Calculated properties

HSE06 predicts that the O_i–O_i complex in beta-Si3N4 (spin-polarized, total moment 0 μB at charge state -2 and 1 μB at charge state -3, not the lowest-energy structure but a metastable one at charge state -2) (remark: a lower electronic state was found; one charge is never the lowest (negative U); the pair isn't bound at some charges; such values missed their lab check) has a Franck–Condon relaxation energy in charge state -2 after a vertical transition from charge state -3 of 2.43 eV, a S (q = -2, from the q = -3 geometry) of 38, a ħΩ (charge -2, -2/-3 configuration coordinate) of 61 meV and a ħΩ (charge -3, -2/-3 configuration coordinate) of 40 meV.